Calculated properties

PBE gives AgSnF8 (C2/m) a ΔH$_{f}$ of -1.5 eV atom⁻¹.
r2SCAN gives KRuS$_{2}$ (I$\bar{4}$2d) a ΔH$_{f}$ of -0.7 eV atom⁻¹.
r2SCAN gives Ca$_{3}$AuRuO$_{6}$ (R$\bar{3}$c) a ΔH$_{f}$ of -2.1 eV atom⁻¹.
HSE06 gives Ba$_{2}$HfZrO$_{6}$ (Fm$\bar{3}$m) a ΔH$_{f}$ of -3.4 eV atom⁻¹.
r2SCAN+U gives CeThBr7 (R3m) a ΔH$_{f}$ of -2.0 eV atom⁻¹.
r2SCAN+U+rVV10 predicts that SrNi$_{2}$(PO$_{4}$)$_{2}$·2H$_{2}$O (C2/m) has a ΔH$_{f}$ of -2.0 eV atom⁻¹.
r2SCAN predicts that SrNb$_{2}$O$_{6}$ (P6$_{3}$/mcm) has a ΔH$_{f}$ of -3.1 eV atom⁻¹.
r2SCAN predicts that Ti3ZnC2 (P63/mmc) has a ΔH$_{f}$ of -0.8 eV atom⁻¹.
r2SCAN+rVV10 gives Ca2SeCl2 (P-3m1) a ΔH$_{f}$ of -2.6 eV atom⁻¹.
r2SCAN+U gives Ba$_{2}$MnTcO$_{6}$ (P$\bar{6}$m2) a ΔH$_{f}$ of -2.5 eV atom⁻¹.
r2SCAN+rVV10 predicts that BaFe$_{2}$S$_{3}$ (Cmcm) has a ΔH$_{f}$ of -1.2 eV atom⁻¹.
PBE predicts that EuAgP (P6$_{3}$/mmc) has a ΔH$_{f}$ of -0.8 eV atom⁻¹.
r2SCAN gives BiSF (P63/mmc) a ΔH$_{f}$ of -1.4 eV atom⁻¹.
PBE predicts that Gd2PdAu (Fm-3m) has a ΔH$_{f}$ of -0.8 eV atom⁻¹.
r2SCAN+rVV10 predicts that NaOs$_{2}$O$_{4}$ (P$\bar{1}$) has a ΔH$_{f}$ of -1.1 eV atom⁻¹.
r2SCAN predicts that Si$_{7}$O$_{2}$N$_{7}$H$_{3}$ (P1) has a ΔH$_{f}$ of -1.3 eV atom⁻¹.
r2SCAN predicts that Sc$_{3}$Pt$_{4}$In (R$\bar{3}$m) has a ΔH$_{f}$ of -1.2 eV atom⁻¹.
r2SCAN+rVV10 gives Rb$_{2}$HfI$_{6}$ (P$\bar{3}$m1) a ΔH$_{f}$ of -1.4 eV atom⁻¹.
r2SCAN+rVV10 gives Pr2Pd6B (Fm-3m) a ΔH$_{f}$ of -0.7 eV atom⁻¹.
PBE gives ScPtAs (Pnma) a ΔH$_{f}$ of -1.1 eV atom⁻¹.
r2SCAN predicts that Li$_{2}$ReO$_{3}$ (C2/m) has a ΔH$_{f}$ of -1.9 eV atom⁻¹.
r2SCAN+U gives Sr$_{5}$Mn$_{5}$O$_{13}$ (P4/m) a ΔH$_{f}$ of -2.6 eV atom⁻¹.
PBE gives CsPrHgSe3 (Cmcm) a ΔH$_{f}$ of -1.2 eV atom⁻¹.
r2SCAN predicts that LiNbB$_{3}$H (Cmcm) has a ΔH$_{f}$ of -0.6 eV atom⁻¹.